DFT results

| formula | system | method | remark | result |
|---|---|---|---|---|
| Ge(110) with H termination away from the reaction site | reaction SiH2Cl* + H* → SiH2* + HCl(g) (elimination from an adsorbed fragment; the group's Cl leaves with the other site's H) at two bonded surface atoms (Ge-SiH2Cl and Ge-H), slab model with a 1.36 nm² lateral cell | rev-vdW-DF2//r²SCAN+rVV10 | not checked against measurements; other bonds change too | energy barrier of the reverse surface reaction, from adsorbed products 0.15 eV; max(Ej − Ei) over all states i and later states j of the reaction path, including the desorbed state 1.97 eV |
| Si(100)-(2×1) slab fully Br-capped at the dimers, one Br per dimer atom | etch step (*Si)2(*SiBr)SiBr + H(g) → Si-H-Si, with the radical bridging the two atoms whose bond has parted (H• breaking the Si-Si back bond), periodic surface cell, 1.18 nm² in area | HSE06-D3(BJ)//r²SCAN+rVV10 with a CCSD(T) cluster correction | this method missed its lab check on barriers; semilocal DFT tends to lower or remove radicals' barriers; the saddle covers only a later part of the step; the saddle covers only part of the step | activation barrier in the reverse direction 0.29 eV |